DFT results

| compound | space group | case | method | remark | surface energy [J/m²] | expt. |
|---|---|---|---|---|---|---|
| beta1-Cu3Al(110) surface | Fm-3m, #225 | film thickness 8.3 Å | DFT (LDA) | doubtful: it includes the strain energy of another functional's geometry | 2.03 | - |
| Cd2SnO4(010) surface | Pbam, #55 | film thickness 14.9 Å | MACE-MPA-0 (machine-learned potential) | - | 0.83 | - |
| K2O(0001) surface | P-3, #147 | film thickness 18.1 Å | DFT-PBE | - | 0.11 | - |
| B2 NiAl(110) surface | - | film thickness 8.2 Å | DFT-r2SCAN | doubtful: it includes the strain energy of another functional's geometry | 1.83 | - |
| lautite (CuAsS) | - | (001) face, film thickness 5.4 Å | DFT-r2SCAN | doubtful: it includes the strain energy of another functional's geometry | 0.94 | - |
| SnS2(001) surface | Fd-3m, #227 | film thickness 5.3 Å | PET-MAD-S 1.6 (machine-learned potential) | - | 0.39 | - |
| C40 CrSi2(0001) surface | - | film thickness 8.5 Å | DFT-PBE | doubtful | 1.88 | - |
| Mg2CdO3(010) surface | Immm, #71 | film thickness 6.7 Å | DFT-PBE | doubtful: it includes the strain energy of another functional's geometry | 0.56 | - |
| MnCoS2(10-10) surface | P-3m1, #164 | film thickness 5.7 Å | DFT-PBE | doubtful: it includes the strain energy of another functional's geometry | 0.52 | - |
| Ni3Zn2Ga(110) surface | P4/mmm, #123 | film thickness 7.9 Å | DFT-r2SCAN | doubtful: it includes the strain energy of another functional's geometry | 1.69 | - |
| Pb6S3SeTe2(110) surface | P2/m, #10 | film thickness 11.5 Å | DFT (LDA) | doubtful: it includes the strain energy of another functional's geometry | 0.56 | - |
| rutile-type SiO2(110) surface | - | film thickness 15.0 Å | DFT-r2SCAN | - | 1.43 | SiO2 (phase not stated): mean surface energy = 0.3 J/m² |